Calculated properties

r²SCAN predicts that F12 Li2 Ni3 (space group P-1, no. 2) (remark: the magnetic order is undecided) has a net magnetization of 0.12 Bohr magnetons per atom. r²SCAN gives Mg2HfNi3 (space group P-3m1) a net magnetization of 0.00 Bohr magnetons per atom. HSE06 predicts that Cl2 Cr2 O1 (space group Fddd, no. 70) has a net magnetization of 0.00 Bohr magnetons per atom. PBE predicts that Cu4 Ir5 Ni1 (space group P4/n, no. 85) has a net magnetization of 0.00 Bohr magnetons per atom. HSE06 predicts that Ag1 S2 Y1 (space group I4_1md, no. 109) has a net magnetization of 0.00 Bohr magnetons per atom. r²SCAN predicts that thortveitite-type Ca2As2O7 (space group C2/m, no. 12) has a net magnetization of 0.00 Bohr magnetons per atom. HSE06 predicts that Lu2 N2 S3 Sc2 (space group C2/m, no. 12) has a net magnetization of 0.00 Bohr magnetons per atom. r2SCAN+U predicts that Bi2 Co1 Ni1 O6 (space group I4mm, no. 107) has a net magnetization of 0.00 Bohr magnetons per atom. PBE predicts that Ce2 Co1 Ni3 (space group R-3m, no. 166) has a net magnetization of 0.00 Bohr magnetons per atom. HSE06 gives Cs2 F6 Zr1 (space group P-3m1, no. 164) a net magnetization of 0.00 Bohr magnetons per atom. r²SCAN predicts that CoPd2AuSn4 (space group P2/m) has a net magnetization of 0.00 Bohr magnetons per atom. r²SCAN gives Ca1 Cd1 Sr1 (space group P4_2/mcm, no. 132) a net magnetization of 0.00 Bohr magnetons per atom.